amorphous indium gallium zinc oxide with an atomic ratio of In:Ga:Zn = 4:2:3, In atom (bonded to 5 O; 2.52 Å from the defect) at an O vacancy holding one H (charge +1; as H on metal; the missing O was bonded to 2 In and 2 Ga; nearest metals Ga at 1.8 Å, Ga at 2.1 Å, In at 2.5 Å, In at 2.5 Å and Zn at 3.2 Å); HSE06 on r2SCAN geometries (remark: such values missed their lab check, which had only other elements; a learned potential made the glass); ¹¹⁵In NMR quadrupolar coupling parameter C_Q -105 MHz